crystal, space group, system, experimental value, theory, remark, electron affinity [eV]
ordered Hf0.5Ti0.5O2(100) surface, C2, 7.3 Å film, -, DFT-PBEsol, -, 4.51
SiO2, I41/amd, "(100) surface, 7.0 Å film", "SiO2 (amorphous): electron affinity = 0.9 eV (300 K, approximate)", DFT-PBE, -, 2.70
GaBP2(11-20) surface, P3m1, 3.5 Å film, -, DFT-PBEsol, -, 4.38
W2MoS4Se2, -, sheet, -, DFT-PBE, doubtful, 4.14
SnPb2Se2Te(100) surface, Immm, 8.7 Å film, -, DFT-r2SCAN, -, 3.75
Zn3S2Se(11-20) surface, R3m, 3.9 Å film, -, DFT-PBEsol, -, 3.19
rutile GeO2, P42/mnm, "(001) surface, 5.8 Å film", -, DFT-PBEsol, -, 5.82
Ta2O5(010) surface, Pmmn, 6.5 Å film, Ta2O5 (phase not stated): electron affinity = 3.3 eV, DFT-PBEsol, -, 3.77
zinc-blende Si0.5Ge0.5(110) surface, F-43m, "7.9 Å film, hydrogen-capped", -, WC, -, 3.41
In2GaSb3(010) surface, Imm2, 6.9 Å film, -, DFT-PBE, -, 4.44
In2GaAlSb4(11-20) surface, R3m, 6.8 Å film, -, revPBE, -, 4.21
ordered WS1.5Se0.5, Pmn21, "free-standing 2D crystal, 2 layers", -, HSE03, doubtful, 3.43
GaAs(110) surface, -, 12.2 Å film, "electron affinity = 4.07 eV (single crystal, (110) face, photoelectric threshold minus gap)", DFT-PBE, -, 4.04
In4GaAs2Sb3(11-20) surface, R3m, 6.7 Å film, -, DFT-r2SCAN, -, 4.47
BiBr3, P-31m, "free-standing 2D crystal, 1 layer", -, HSE03, -, 4.14
HfZrPtS6, -, free-standing 2D crystal, -, vdW-DF2, -, 5.09
BiSbSeTe2(010) surface, Cm, 4.2 Å film, -, HSE06@PBE, -, 3.40
SnGePBr, -, free-standing 2D crystal, -, DFT-PBEsol, -, 4.42
ordered Mg0.5Cd0.5Cl2, C2/m, "free-standing 2D crystal, 2 layers", -, PBE+D3, -, 3.76
InGaSe2, R3m, "sheet, 1 layer", -, r2SCAN+D4, doubtful, 4.09
tetragonal LaOCl, P4/nmm, "(100) surface, 8.1 Å film", -, DFT-PBEsol, -, 1.51
ordered ZnS0.6Se0.4(11-20) surface, R3m, 7.9 Å film, -, DFT-PBE, -, 3.72
scheelite HfGeO4(001) surface, -, 7.9 Å film, -, revPBE, -, 3.81
3C-SiC, F-43m, "(110) surface, 13.9 Å film, hydrogen-capped", -, rSCAN, -, 3.25
B1 PbS(001) surface, -, 12.0 Å film, PbS (Fm-3m): electron affinity = 4.6 eV (300 K), DFT-PBEsol, -, 3.33
ilmenite-type MgSnO3, R-3, "(11-20) surface, 7.9 Å film", -, DFT (LDA), -, 5.76
CdHgSSe, R3m, "(11-20) surface, 4.3 Å film", -, DFT-PBE, -, 4.12
InAl2P2As(11-20) surface, P3m1, 4.0 Å film, -, RPBE, -, 3.58
Sc2InAlN4(11-20) surface, R-3m, 4.7 Å film, -, DFT-r2SCAN, -, 3.21
Rb2SnF6, P-3m1, "(11-20) surface, 9.3 Å film", -, DFT-HSE06, -, 2.76
PbSnTe2(010) surface, C2/m, 9.2 Å film, -, DFT-PBE, -, 3.88
GaBi2SbTe6, -, free-standing 2D crystal, -, PW91, -, 4.90